hybrid DFT (HSE06) predicts that CaScAu2Ge2 in P-3m1, No. 164 (remark: doubtful: it includes the strain energy of another functional's geometry) has an enthalpy of formation of -0.70 eV atom⁻¹.
DFT (r2SCAN) predicts that CaAgBi in P63mc has an enthalpy of formation of -0.65 eV atom⁻¹.